Calculated properties

When NiCu<sub>2</sub> (space group I4/mmm, #139) is calculated with PET-OMat-S (machine-learned potential), the heat of formation is 0.01 eV per atom.
When BaSr<sub>2</sub>CaPd (space group P4/mmm, #123) is calculated with hybrid DFT (HSE06) (remark: doubtful: it includes the strain energy of another functional's geometry), the heat of formation is -0.32 eV per atom.
We ran DFT (PBEsol) on Ti<sub>4</sub>InC<sub>2</sub>Se (space group P-6m2, #187) and found that its heat of formation is -0.97 eV per atom.
When YCuSTe (space group R-3m, #166) is calculated with DFT (PBEsol), the heat of formation is -1.14 eV per atom.
We ran r2SCAN+D3(BJ) on ordered SrSi<sub>0.5</sub>Ge<sub>0.5</sub>N<sub>2</sub> (space group I-4, #82) and found that its heat of formation is -1.09 eV per atom.
We ran DFT (r2SCAN) on BeZnSe<sub>2</sub> (space group R-3m, #166) and found that its heat of formation is -0.41 eV per atom.
We ran hybrid DFT (HSE06) on CaLaZn<sub>3</sub>In (space group P3m1, #156) and found that its heat of formation is -0.40 eV per atom.
When LaEr2NC2 (space group P-3m1) is calculated with DFT (PBEsol), the heat of formation is -0.30 eV per atom.
We ran hybrid DFT (HSE06) on MoWAl (space group I4mm, #107) (remark: doubtful: it includes the strain energy of another functional's geometry) and found that its heat of formation is -0.07 eV per atom.
When MgLi<sub>2</sub>SiSe<sub>4</sub> (space group Pmn2<sub>1</sub>, #31) is calculated with DFT-LDA (remark: doubtful: it includes the strain energy of another functional's geometry), the heat of formation is -0.97 eV per atom.
When Zr2CuSn (space group P4/mmm) is calculated with LAK, the heat of formation is -0.24 eV per atom.
We ran hybrid DFT (HSE06) on Ca<sub>3</sub>Al (space group Pm-3m, #221) (remark: doubtful: it includes the strain energy of another functional's geometry) and found that its heat of formation is -0.02 eV per atom.
When IrCo<sub>3</sub>GeSi<sub>3</sub> (space group R3, #146) is calculated with SCAN (remark: doubtful: it includes the strain energy of another functional's geometry), the heat of formation is -0.47 eV per atom.
We ran vdW-DF2 on MgTaPt<sub>6</sub> (space group Cmmm, #65) and found that its heat of formation is -0.60 eV per atom.
When Hf<sub>4</sub>GeC<sub>2</sub>S (space group P-6m2, #187) is calculated with r2SCAN+rVV10, the heat of formation is -1.27 eV per atom.
When Na<sub>2</sub>AgScCl<sub>6</sub> (space group R-3, #148) is calculated with DFT (r2SCAN), the heat of formation is -1.94 eV per atom.
We ran LAK on ordered Ba<sub>0.5</sub>Ca<sub>0.5</sub>ZnAl (space group P-3m1, #164) (remark: doubtful: it includes the strain energy of another functional's geometry) and found that its heat of formation is -0.27 eV per atom.
We ran PET-OMAD-S (machine-learned potential) on BaSr3Mg2As2P2 (space group Cm) and found that its heat of formation is -1.05 eV per atom.
We ran DFT (r2SCAN) on Zr5GeTa2C2 (space group I4/mmm) and found that its heat of formation is -0.05 eV per atom.
When TaNbSi (space group Fmmm, #69) is calculated with DFT (PBEsol), the heat of formation is -0.62 eV per atom.
When Sr<sub>2</sub>MnMgO<sub>2</sub>Se<sub>2</sub> (space group Cm, #8) is calculated with DFT (r2SCAN), the heat of formation is -2.24 eV per atom.
We ran MS-PBEl on ordered YHf<sub>0.75</sub>Zr<sub>0.25</sub>P (space group C2/m, #12) (remark: doubtful: it includes the strain energy of another functional's geometry) and found that its heat of formation is -1.05 eV per atom.
We ran DFT (r2SCAN) on ordered Rb<sub>0.5</sub>Na<sub>0.5</sub>TlSi (space group P4mm, #99) and found that its heat of formation is 0.19 eV per atom.
We ran DFT (PBEsol) on AgScSO<sub>5</sub> (space group C2/c, #15) and found that its heat of formation is -1.84 eV per atom.
We ran DFT (PBEsol) on Pd3Te2 (space group R32) and found that its heat of formation is -0.39 eV per atom.
When B<sub>4</sub>N<sub>2</sub>AsP (space group Pm, #6) is calculated with RPA@r2SCAN, the heat of formation is -0.18 eV per atom.
When Zr<sub>2</sub>Zn<sub>3</sub>Ge (space group Pmm2, #25) is calculated with SG4, the heat of formation is -0.46 eV per atom.
When Sc<sub>3</sub>AlIr<sub>4</sub> (space group Im-3m, #229) is calculated with TPSS (remark: doubtful: it includes the strain energy of another functional's geometry), the heat of formation is -0.99 eV per atom.
When TiV<sub>2</sub>Ir (space group F-43m, #216) is calculated with DFT (PBEsol), the heat of formation is -0.50 eV per atom.
We ran DFT (PBEsol) on Ga4PAs2N (space group Amm2) and found that its heat of formation is -0.20 eV per atom.
When InBPAs (space group Pmm2) is calculated with PET-OMAD-S (machine-learned potential), the heat of formation is 0.10 eV per atom.
When BaScSe<sub>2</sub> (space group R-3m, #166) is calculated with PET-OMat-S (machine-learned potential), the heat of formation is -1.73 eV per atom.